## clean NiSi(010) surface (indexed in Pnma with b as the shortest axis), C atom (bonded to 3 H and Pt; C-Pt 2.11 Å) of intact adsorbed Pt(MeCp)Me3, coverage 0.89 × 10¹⁴ cm⁻²
PBEsol ΔSCF on r²SCAN+rVV10 geometries results
remark: its lab check passed, but had no case like this; the thin slab distorts; the surface is metastable, as it has a lower form; partly dissociated, with a bond stretched by over 18%; at best metastable, as a reacted form is lower; a charge-transfer final state, so the main line may lie higher
C 1s binding energy (referenced to the Fermi level, calibrated to one measured line): 283.27 eV

## reaction Ru(CF3C(O)CC(CF3)O)(hfac)* → Ru(hfac)* + CF3C(O)CC(CF3)O* on Ru(0001), hfac: hexafluoroacetylacetonate
optB88-vdW//rev-vdW-DF2 results
remark: this method puts whole depositions too far uphill
ΔE_rxn (species adsorbed separately): 0.34 eV

## the reaction Rh(CH3C(O)CC(CH3)O)(acac)2* → Rh(acac)2* + CH3C(O)CC(CH3)O* on Al/Rh-terminated RhAl(110), acac: acetylacetonate
harmonic transition-state theory on RPBE//rev-vdW-DF2 results
remark: the barrier may be too low, as DFT didn't follow the whole path; the barrier may be far too high, as the path may not begin at the reactant's lowest pose; the saddle is mainly another motion than the bond's breaking
log10(k_rev/s⁻¹) at 300 °C, per site at unit coverages: 8.9

## gas-phase dissociative ionization e⁻ + ZrCp2Cl → ZrCpCl⁺ + Cp + 2 e⁻
ωB97M-V//ωB97X-D3(BJ) results
remark: not checked against measurements
thermodynamic threshold (T = 0 K): 10.77 eV

## methylated a-SiO₂ representing SiOCH, with surface densities of 2.8 nm⁻² for Si-CH₃ and 1.4 nm⁻² for OH, reaction O-H* + Mo(C6H6)2 → O-Mo(C6H6)(C6H6·H)*, 1.45 nm² of surface per supercell
rev-vdW-DF2//r²SCAN+rVV10 results
remark: r2SCAN+rVV10 missed its lab check on barriers; a lower path may exist; one patch of a glass that a learned potential made; the slab may have a lower form
barrier height measured from the adsorbed state: 1.45 eV

## N_O in a-InGaZnO₄, at an O site originally bonded to Ga at 1.93 Å, Zn at 1.95 Å, Ga at 1.97 Å
DD-PBE0 results
remark: a learned potential made the glass; not checked against measurements, and a related check on crystals missed; one site in one model; includes a lasting rearrangement of the glass
(-/+) level's depth below the conduction band minimum: 1.03 eV
(-/+) level relative to the valence band maximum: 2.57 eV

## aqueous equilibrium [SiO(OH)3]⁻ + HF ⇌ [SiF(OH)4]⁻
DLPNO-CCSD(T)/CBS//B3LYP-D4 plus ωB97M-V/SMD solvation with no outer waters results
remark: not checked against measurements, and ωB97M-V/SMD's mean absolute error on binding constants is 8.1 log units
logarithmic equilibrium constant log K at 25 °C: 9.0

## ordered Hf₀.₅Zr₀.₅O₂ [Pc, no. 7], Al dopant on a Zr site, polar orthorhombic phase, Hf and Zr in alternate (001) planes, charge 0, spin 1/2, about C1 symmetry, nucleus: Zr with 7 O at 2.03 to 2.31 Å, 4.79 Å from the atom with the most spin
HSE06 results
remark: a lower, rearranged state exists; the isotropic part is numerically unsure by about 3 MHz; the isotropic part lacks core polarization
A(⁹¹Zr) principal value (smallest in magnitude): -1.58 MHz
intermediate-magnitude principal value of the ⁹¹Zr hyperfine tensor: -1.63 MHz
⁹¹Zr hyperfine interaction tensor eigenvalue of greatest magnitude: -3.50 MHz

## the aqueous equilibrium [Hg(H2O)6]²⁺ + NO3⁻ ⇌ [Hg(NO3)(H2O)5]⁺ + H2O, ligand, in any protonation state: nitrate
ωB97M-V/SMD//B3LYP-D4 with no outer waters results
remark: this method missed its lab check; the method's mean absolute error on like measurements is 8.1 log units
common logarithm of the equilibrium binding constant at 25 °C: 1.2
ΔG° of reaction at 25 °C: -7.1 kJ/mol

## a-InGaZnO (In:Ga:Zn = 2:1:2), O atom (bonded to 1 In, 1 Ga and 1 Zn; 3.30 Å from the defect) at an O vacancy holding two H (charge +2; as one H on metal and a hydroxyl; the missing O was bonded to 1 In, 1 Ga and 2 Zn; nearest metals Zn at 1.8 Å, Zn at 2.0 Å, Ga at 2.2 Å, In at 2.9 Å and Zn at 3.3 Å)
LAK on r²SCAN geometries results
remark: such values missed their lab check; a learned potential made the glass
¹⁷O quadrupole coupling constant (C_Q): 4.00 MHz

## the gas-phase reaction SnPhCl3 → SnCl3 + Ph
PBE0-D3(BJ) results
remark: not checked against measurements
bond dissociation enthalpy (BDE) at 298 K: 306.0 kJ/mol
reaction entropy at 298 K and 1 bar: 177 J/(mol K)

## a-Al₂O₃ (7.2 OH/nm²), reaction SiMe2(nBu)(NMe2) → SiMe2(nBu)* + NMe2* (SiMe2(nBu)(NMe2) = butyl(dimethylamino)dimethylsilane), 2.22 nm² of surface per supercell
r²SCAN+rVV10 results
remark: one patch of a glass that a learned potential made; the slab has a lower form
Bader atomic charge of the O atom taking part in the reaction, at the transition state: -1.56 e
Bader atomic charge of the Al atom taking part in the reaction, at the transition state: 2.58 e
Bader atomic charge of the Si atom taking part in the reaction, at the transition state: 2.94 e
Bader atomic charge of the N atom taking part in the reaction, at the transition state: -1.39 e

## hydroxylated (1̄11) surface of monoclinic HfO₂ with 2.3 terminal and 2.3 bridging OH groups per nm², C atom (in C4H10Al; bonded to 2 H, C and Al; C-C 1.53 Å, C-Al 2.01 Å) of the adsorbed product of the step O-H* + AlEt3 → O-AlEt2* + C2H6, coverage 0.76 × 10¹⁴ cm⁻²
r²SCAN ΔSCF on r²SCAN+rVV10 geometries results
remark: its lab check passed, but had no case like this; the product may have lower forms
C 1s BE (vs. E_vac of the adsorbate-free surface, one-point calibration to experiment): 288.58 eV

## diamond cubic Si, complex of a F interstitial and As on a lattice site, energetically preferred configuration in each charge state
r2SCAN results
lowest eigenvalue of the elastic dipole tensor in charge state 0 (positive for lattice expansion): 5.6 eV
intermediate principal elastic dipole component, charge 0 (sign convention: positive = expansive): 6.2 eV
P1 in the 0 charge state (elastic dipole principal values ordered P1 ≥ P2 ≥ P3, positive for dilatation of the crystal): 6.2 eV

## amorphous Ga₂O₃ (a-Ga₂O₃), O atom (neighbours Ga at 1.85 Å (which has 4 O), Ga at 1.92 Å (3 O), Ga at 1.92 Å (5 O); 3.23 Å from the defect) at an O vacancy (charge +1; the missing O was bonded to 2 Ga; nearest metals Ga at 1.7 Å, Ga at 1.9 Å, Ga at 3.0 Å, Ga at 3.5 Å and Ga at 3.6 Å)
HSE06 on r²SCAN geometries results
remark: not checked against measurements; a learned potential made the glass; this form is never the stable one in HSE06
oxygen-17 isotropic hyperfine coupling (HFC): -64.5 MHz
¹⁷O hyperfine coupling Axx (smallest-magnitude principal value): -52.9 MHz
¹⁷O hyperfine principal value (intermediate in magnitude): -53.4 MHz
principal ¹⁷O hyperfine coupling constant of largest magnitude: -87.3 MHz

## wurtzite GaN with Yb on 4.17% of the cation sites, stress-free, one quasi-random Ga46Yb2N48 cell, uniform polarization reversal through the layered hexagonal structure
r2SCAN results
remark: the same calculation in r2SCAN+rVV10 missed its lab check; real films switch at far lower fields
forward-switching intrinsic Ec, from the steepest gradient of the energy–polarization path: 37.5 MV/cm
homogeneous-switching coercive field from the path's steepest slope, backward: 37.5 MV/cm

## polar orthorhombic (Pca21) HfO2 with Ce on 6.25% of the cation sites, (111) film at -3% biaxial strain, one quasi-random Hf30Ce2O64 cell, uniform polarization reversal with oxygen crossing the cation planes, through Pbcm
PBEsol results
remark: not checked against measurements
switching barrier Eb: 134.6 meV per formula unit
energy difference between the reversed and initial states at fixed dopant positions: 8.8 meV per formula unit
Psp (half the switching charge along c): 67.3 μC cm⁻²

## Si-terminated TiSi(210) (lattice constants b < c < a) with adsorbed SiBr₂I₂
optB88-vdW//rev-vdW-DF2 results
remark: the same calculation in rev-vdW-DF2 missed its lab check on binding energies; an adsorbate has partly split; some starts fell apart, so it may be short-lived
harmonic Gibbs free energy of adsorption at 10 Pa and 200 °C: -0.93 eV
harmonic Gibbs free energy of adsorption at 10 Pa and 300 °C: -0.66 eV
harmonic Gibbs free energy of adsorption at 10 Pa and 400 °C: -0.40 eV

## CuAl [C2/m, no. 12], Ru dopant on an Al site, 4i Wyckoff site of Al, closest atom Cu at a distance of 2.43 Å, unit cell with β = 125°
RPBE results
remark: not checked against measurements
formation energy relative to the most stable Ru site in the extreme Cu-rich limit, where a native defect has zero formation energy: 1.66 eV
formation energy relative to the most stable Ru site in the extreme Al-rich limit, where a native defect has zero formation energy: 2.45 eV
defect formation energy relative to the lowest-energy Ru site, with chemical potentials halfway between their extremes: 2.06 eV

## a 2-atom Ag cluster on bare AlN(10-10), lowest form found, unreacted with the surface
r²SCAN+rVV10 results
remark: this method missed its lab check
island binding energy per atom with respect to well-separated adatoms (> 0 if bound): 0.59 eV
adatom detachment energy (one atom, final state an isolated adatom): 1.18 eV
ΔE per atom relative to bulk metal: 0.90 eV
Eb/n relative to isolated gas-phase atoms (positive = bound): 2.27 eV

## InF₂···CH₃F product complex formed by gas-phase abstraction from InF₃ by CH₃, spin-1/2 state
ωB97M-V//ωB97X-D3(BJ) results
remark: not checked against measurements
enthalpy minus the summed enthalpies of the isolated reactants, all at 298 K: -85.2 kJ/mol

## F-loss channel forming GeF₂⁻ in DEA to gaseous GeF₃
ωB97M-V//ωB97X-D3(BJ) results
remark: not checked against measurements
thermodynamic threshold (T = 0 K): 2.06 eV

## atomic O adsorbed on bare diamond(100), with symmetric dimers (2×1), coverage of 0.99 × 10¹⁴ cm⁻²
RPBE-D3//r²SCAN+rVV10 results
remark: the same calculation in r2SCAN+rVV10 missed its lab check
electronic adsorption energy ΔE_ads, exothermic negative: -5.00 eV
adsorption energy relative to ½ O₂: -2.10 eV

## the second transition state in the aqueous cleavage of the Si-N bond of Si(NHSiH3)2(OH)-NHSiH3 (a cluster model of silicon nitride) by H3PO4, 3 further explicit waters, etchant at 1 mol/L, associative path; at this point: H transfer
ωB97M-V/SMD//B3LYP-D4 results
bond order (Wiberg) of the Si–N linkage to the departing fragment: 0.62
net atomic charge of the silicon centre from intrinsic atomic orbitals: 1.75 e
IAO charge q(N) of the leaving atom: -1.07 e